Formula & Case & Functional & Remark & Change in adsorbate binding energy from the clean surface (positive = weakened, negative = strengthened) [eV] \\
\hline
Ru(Me-amd)2(CO)2 adsorbed on Ru(0001) precovered with 5.0 CH3 per nm² & 1.59 nm² cell, Me-amd: N,N'-dimethylacetamidinate & optB88-vdW//rev-vdW-DF2 & the same calculation in rev-vdW-DF2 missed its lab check on clean surfaces; it binds differently on the clean surface & 2.17 \\